DFT results

AgMg (P3m1, trigonal) by PBEsol => cell parameter a 3.014 Å, unit-cell edge length c 28.09 Å, mass density 5.962 g/cm³, average distance from each atom to its closest neighbor 2.875 Å, shortest interatomic distance involving Ag 2.837 Å; vs measured: AgMg (beta', Pm-3m): density = 6.07 g/cm³ (single crystal, 200 K)
Al8Co2MgCa (Cmmm, orthorhombic) by PBE => cell parameter a 7.944 Å, lattice constant b 14.20 Å, unit-cell edge length c 3.794 Å, mass density 3.089 g/cm³, average distance from each atom to its closest neighbor 2.524 Å, distance from cobalt to the closest atom in its first coordination shell 2.276 Å